DFT results

- MoBr₄ adsorbed on (112)-oriented, Si-terminated tetragonal MoSi₂ after prior adsorption of 7.3 H atoms/nm², 1.24 nm² cell: r²SCAN+rVV10//rev-vdW-DF2 (remark: the same calculation in rev-vdW-DF2 missed its lab check on clean surfaces; the surface itself rearranges; the layer rearranges into a higher form than its reference, and a lower one may exist; it may split as it lands) change in adsorption energy from the clean surface (positive if weaker) 1.16 eV
- RuF₅ adsorbed on F-precovered (11.2 nm⁻²) Al-terminated RuAl(100), 1.07 nm² cell: rev-vdW-DF2 (remark: this method missed its lab check on clean surfaces; the surface itself rearranges; the layer rearranges into a higher form than its reference, and a lower one may exist; it may split as it lands) change in adsorption energy from the clean surface (positive if weaker) 3.79 eV